{"formula": "an O vacancy near the interface of amorphous Al2O3 on monolayer MoS2", "case": "6.2 Å into the amorphous Al2O3 from interface 1, total charge +1, reaction: H in the O vacancy → the vacancy + H on a nearby anion", "xc": "HSE06+D3(BJ) + transition-state theory with a kT/h prefactor", "remark": "one path at one site in one model; may include a change elsewhere in the stack; not checked against measurements", "log10 of the zero-point-energy-corrected forward reaction frequency in Hz (s⁻¹) at 125 °C": -25.3, "log10 of the zero-point-energy-corrected forward reaction frequency in Hz (s⁻¹) at 400 °C": -9.5, "log10 of the ZPE-corrected reverse rate constant in s⁻¹ at 125 °C": 4.3, "log10 of the ZPE-corrected reverse rate constant in s⁻¹ at 400 °C": 8.0}